Calculated properties

| formula | symmetry | system | theory | remark | result |
|---|---|---|---|---|---|
| an SnS-type monolayer of SnGeSSe (Ge and S above, Sn and Se below) | - | in a form with no polar shift, on the polar form's lattice | DFT-LDA | not checked against measurements | energy referenced to the polar state 178.46 meV per 4-atom cell |
| indium(III) phosphide (InP) | F4̄3m, no. 216 | ordered alloy with silicon at a site fraction x = 1/8 on the indium sublattice, cell formula In₇SiP₈, SG F4̄3m, charge 0, shear plane (111), shear direction [112̄], other σij = 0 | HSE06 on r2SCAN geometries | not checked against measurements; earlier instabilities weren't tested | τ_ideal (est. at r2SCAN γ_peak) 3.91 GPa |
| the gas-phase ligand exchange Ti(CH3)Cl3 + SiH(CH3)3 → TiH(CH3)Cl2 + SiCl(CH3)3 | - | - | transition-state theory with Eckart tunneling on PBE0-D3(BJ)//ωB97X-D3(BJ) | not checked against measurements | log10(k∞/cm³ molecule⁻¹ s⁻¹) at 100 °C -28.0; log10(k∞/cm³ molecule⁻¹ s⁻¹) at 200 °C -25.3; log10(k∞/cm³ molecule⁻¹ s⁻¹) at 300 °C -23.6; log10(k∞/cm³ molecule⁻¹ s⁻¹) at 400 °C -22.3 |
| clean GaAs(001)(2×4)-β2 | - | neutral Se atom on As's site, 2.55 nm² slab cell | RPBE//r2SCAN+rVV10 | r2SCAN+rVV10 missed its lab check; includes a rearrangement of the surface; the reference has a trapped carrier, so it depends on that one's depth | segregation energy from the seventh atomic layer to the third atomic layer (a fourfold site) (negative if favourable) -0.30 eV; segregation energy from the seventh atomic layer to the third atomic layer (a threefold site next to one anion) (negative if favourable) -0.65 eV |
| indium gallium zinc oxide (ZnInGaO₄) | R3m, no. 160 | Au_In, ordered cell, defect charge +2 | r2SCAN + T-matrix | not checked against measurements; the defect's scattering is probably a little low; a charged defect's resonance can depend on the cell's size; the change in the bonds probably reaches beyond the atoms calculated; the real, disordered material conducts heat much less well | minimum resonant phonon-scattering frequency, sharp or broad, from the phase shifts δ(ω) 2.4 THz |
| reactant complex of the gas-phase abstraction Zr(N(CH₃)₂)4 + CH₃ → Zr(CH₃NCH₂)(N(CH₃)₂)3 + CH₄ | - | doublet spin state | ωB97X-D3(BJ) | - | r(C–H) of the scissile bond 1.11 Å; MBO of the C–H bond that breaks in the reaction 0.92; r_C–H (bond formed during the reaction) 2.65 Å; C–H Mayer BO (bond made in the reaction) 0.03 |
| amorphous 2:3:1 indium-gallium-zinc oxide | - | H atom (of a hydroxyl; nearest O at 0.980 and 1.84 Å; its O has Zn at 1.88 Å (which has 4 O), In at 2.11 Å (6 O)) at interstitial H (charge -1; as a hydroxyl; nearest metals Zn at 2.3 Å, Ga at 2.5 Å, In at 2.7 Å, In at 3.0 Å and Ga at 3.1 Å) | r²SCAN | such values missed their lab check, which had only other elements; a learned potential made the glass; it may ionize in a larger cell; metals trap two of the electrons, and in HSE06 such forms are almost never as stable as charge +1; includes a lasting rearrangement of the glass | C_Q(²H) 0.246 MHz; quadrupolar asymmetry parameter ηQ 0.07 |
| Ru(0001) surface with a (2×2) overlayer of O in hcp hollows at 0.25 ML coverage | - | band of the bend of CH bonded to two C and two Ru (one mode per cell) at the reacting site after the step RuCp2 → C10H9Ru* + H* (RuCp2 dissociates at a C-H bond of a ring), lateral cell size 1.0 nm² | GGA-PBEsol | such values missed their lab check in r2SCAN+rVV10; the product may have lower forms | harmonic frequency 701 cm^-1 |
| HfO₂/SiO₂ gate stack on Si₀.₇₅Ge₀.₂₅(001) biaxially strained to Si | - | O atom (bonded to 3 Si at 1.78 to 1.90 Å; 2.3 Å from the defect's centre; 1.8 Å into the amorphous SiO2 from the Si0.75Ge0.25/SiO2 interface at the channel's upper face) at a Si dangling bond (backed by one Ge, one O and one Si) with added O (charge +1; 0.2 Å into the Si0.75Ge0.25 from the Si0.75Ge0.25/SiO2 interface at the channel's upper face) in a stack | PBEsol ΔSCF on HSE06 geometries | atoms' shifts narrowly missed their lab check; one small model of the interface; the alloy is an ordered stand-in; the defect has rebonded away from its first site | O 1s XPS peak shift on the binding-energy scale, measured from the mean position inside the defect-free amorphous SiO₂ covering the top of the channel 1.47 eV; initial-state part of the O 1s shift relative to the mean line inside the amorphous SiO₂ on the channel's upper face without the defect 2.34 eV; final-state ΔEB of O 1s relative to the mean line in amorphous SiO₂ on the channel's upper surface without the defect -0.87 eV |
| H–Si(100)(2×1) with one Si–H bond per dimer atom | - | band of the rock of CH2 bonded to C and N (mixed with the rock of CH3 bonded to C; 6 modes per cell) at the reacting site after the step Si-H* + Hf(NEt2)4 → Si-Hf(NEt2)3* + HNEt2, lateral cell size 1.2 nm² | GGA-PBEsol | not checked against measurements; the product may have lower forms; rough, from few k-points | IR band intensity per simulation cell (sum over both field directions parallel to the surface) 35 km/mol |
| hexagonal La2O3 | P-3m1 | Zn on La's site, charge +2, spin 3/2, about C3v symmetry, nucleus: Zn with 4 O at 2.00 to 2.06 Å, part of the defect, 3.36 Å from the atom with the most spin | HSE | a lower, rearranged state exists; the ground state is unsure | quadrupole coupling constant of ⁶⁷Zn 19.9 MHz; electric field gradient asymmetry parameter 0.00; net unpaired spin inside the atomic Voronoi polyhedron -0.008 electrons; site-projected net spin of s character (PAW sphere) -0.002 electrons; local p-channel spin population (PAW-sphere projection) -0.003 electrons; d-orbital spin population in the atom's PAW sphere 0.001 electrons |
| Si-terminated NbSi₂(101̄2) surface with one Si atom at 1.9 Å depth replaced by Sc | - | - | r2SCAN+rVV10 on rescaled rev-vdW-DF2 geometries | the same calculation in rev-vdW-DF2 missed its lab check on pure metals | energy to replace one silicon atom with scandium using the elemental solids as reservoirs 1.53 eV; segregation energy ΔE_seg referenced to a like site 4.1 Å beneath the surface (negative values favour this site) 0.22 eV |
| molybdenum mononitride (MoN) | Pnma, no. 62 | diffusion of interstitial chlorine, Cl kicks out a host N in its rest configuration, highest-energy saddle point for 3D diffusion, 4×Mo and 5×N around Cl, displaced host Mo and N | r²SCAN | - | lower vibrational energy ħω of Cl perpendicular to the migration path (host atoms fixed) 42 meV; vibrational quantum of Cl for the higher of two modes orthogonal to the reaction coordinate (rigid host) 56 meV |
| amorphous In-Ga oxide (In:Ga = 2:1) | - | In atom (bonded to 6 O; 3.74 Å from the defect) at an O vacancy holding two H (charge 0; as two H on metals; the missing O was bonded to 2 In and 1 Ga; nearest metals Ga at 1.9 Å, In at 2.0 Å, In at 2.1 Å, In at 3.4 Å and In at 3.8 Å) | r²SCAN | such values missed their lab check, which had only other elements; a learned potential made the glass; the structure isn't a minimum in HSE06; includes a lasting rearrangement of the glass; the sign means little, as η is near 1 | nuclear quadrupole interaction constant C_Q(¹¹⁵In) 289 MHz; quadrupolar asymmetry parameter ηQ 0.95 |
| shorted capacitor of wurtzite Al0.67Sc0.33N (0001) on Pt(111) and under Zr-ended ZrN(111) | - | 8 cation planes thick, ordered alloy with zigzag chains of the rarer cation, fcc Pt and rock-salt ZrN strained to fit the film, abrupt single-domain model | r2SCAN+rVV10 | not checked against measurements | lower principal strain of the bottom electrode to fit the film (positive if tensile) 1.3 %; higher principal strain of the bottom electrode to fit the film (positive if tensile) 1.8 %; lower principal strain of the top electrode to fit the film (positive if tensile) 0.5 %; higher principal strain of the top electrode to fit the film (positive if tensile) 1.0 % |
| intermediate in the aqueous cleavage of the Si-O bond of Si(OH)3-OC(O)CH3 (a cluster model of deposited SiO2) by F⁻ | - | 3 further explicit waters, etchant at 1 mol/L, associative path; at this point: adduct | B3LYP-D4/C-PCM | - | internuclear distance of the scissile Si–O bond to the leaving group 1.941 Å; length of the new Si-F bond 1.679 Å; angle of the new bond relative to the bond to the leaving group 176 degrees |